1. amorphous InGaZnO4 of low density (5.53 g/cm³), O atom (neighbours Ga at 1.84 Å (which has 5 O), In at 2.10 Å (5 O), In at 2.15 Å (6 O)), defect-free, quenched sample 2, 1 eV broadening, energy scale calibrated to ZnO's measured peak: r2SCAN with a full core hole (remark: not checked against measurements; a learned potential made the glass) maximum cross-section σ_max of the 1st of 5 O K-edge absorption peaks 0.83 Mb, O K-edge absorption cross section at the 2nd of 5 peaks 0.89 Mb, O K-edge XAS peak height (absolute cross section, 3rd of 5 peaks) 0.73 Mb, maximum cross-section of the 4th of 5 peaks in the O K-edge absorption spectrum 0.44 Mb, maximum cross-section of the 5th of 5 peaks in the O K-edge absorption spectrum 0.43 Mb